Calculated properties

Compound	Space group	Functional	Result
tetragonal BiOSbSr₄	I4mm, #107	MACE-MPA-0+D3(BJ) (machine-learned potential)	shear modulus (Hill average) 27.25 GPa; Young's modulus (Hill average) 67.54 GPa; elastic constant C11 87.23 GPa; elastic constant C12 20.90 GPa; elastic constant C13 24.01 GPa; elastic constant C33 76.79 GPa
rhombohedral AlMo₃Nb₃Ta	R3, #146	PBEsol	computed band gap 0.00 eV